| Formula | Case | Functional | Remark | Passivation reaction energy (negative if exothermic) exchanging atoms with double hcp La and hcp Hf (Fermi level at mid-gap of amorphous In2O3) [eV] |
|---|---|---|---|---|
| O vacancy with 2 La substituting for 2 neighboring Hf near the a-HfO2/a-In2O3 interface | z = 5.4 Å into amorphous HfO2, with z = 0 at interface 1 | HSE06 | one site in one model; a nearby site is lower; a lower state of another sort isn't counted; a lower structure may be missing; a hybrid's energy for a metal is a doubtful reference; not checked against measurements | 2.22 |